Calculated properties

Crystal; Space group; System; Theory; Remark; Strain normal to the (0001) plane [%]
pyrargyrite Ag3SbS3; -; biaxial ε_∥ = -2.4%, (0001) plane; GGA-PBEsol; -; 4.143
Ga5P2As3; R3m; -4.5% biaxial strain in the (0001) plane; GGA-PBEsol; -; 2.218
NiAs-type ScTe; P63/mmc; +1% biaxial strain in the (0001) plane; GGA-PBEsol; -; -1.134
ScGaO3; R32; biaxial ε_∥ = -2.4%, (0001) plane; GGA-PBE; -; 2.083
GeSi5N8; R-3m; biaxial ε_∥ = +2.4%, (0001) plane; GGA-PBE; -; -0.536
InCo3BiS2; R-3m; biaxial ε_∥ = +3%, (0001) plane; GGA-PBEsol; -; -1.671
Cr2O3; R-3c; biaxial ε_∥ = -1%, (0001) plane; GGA-PBEsol; -; 1.100
Ge2Bi2Te5; R3m; biaxial ε_∥ = +1%, (0001) plane; rev-vdW-DF2; -; -0.861
Ti4MoN5; R-3m; biaxial ε_∥ = -1%, (0001) plane; GGA-PBE; -; 0.807
AlBN2; R3m; biaxial ε_∥ = -1%, (0001) plane; GGA-PBE; -; 0.287
La3Ir8Ag; R3m; biaxial ε_∥ = +0.75%, (0001) plane; GGA-PBEsol; -; -0.599
rhombohedral WS2; -; biaxial ε_∥ = -1.2%, (0001) plane; PBE+D3(BJ); -; 0.611
CdCl2-type NiCl2; R-3m; biaxial ε_∥ = +1%, (0001) plane; rev-vdW-DF2; -; -0.693
Ta3Nb3Pb2; R32; biaxial ε_∥ = -1.2%, (0001) plane; GGA-PBE; -; 2.547
merenskyite (PdTe2); -; biaxial ε_∥ = -2%, (0001) plane; GGA-PBEsol; -; 2.434
Ti4C3N; R-3m; -1.5% biaxial strain in the (0001) plane; GGA-PBE; -; 0.762
anti-CdI2-type Ti2O; P-3m1; -1.5% biaxial strain in the (0001) plane; GGA-PBE; -; 1.049
Zn2SSe; P3m1; -1.6% biaxial strain in the (0001) plane; r²SCAN; -; 0.936
Mg2Hg3Zn3S8; P3m1; biaxial ε_∥ = +2%, (0001) plane; GGA-PBE; -; -1.516
PbB2GeO6; R-3; biaxial ε_∥ = -3%, (0001) plane; GGA-PBEsol; -; 4.130
IrRhCo8; P3m1; biaxial ε_∥ = -0.75%, (0001) plane; GGA-PBE; -; 0.437
S; P3221; biaxial ε_∥ = +0.75%, (0001) plane; r2SCAN+D3(BJ); -; -0.069
Bi2FeAlO6; R3; -1% biaxial strain in the (0001) plane; GGA-PBEsol; not the ground state; 0.697
α-Ti; P63/mmc; biaxial ε_∥ = +0.5%, (0001) plane; GGA-PBE; -; -0.431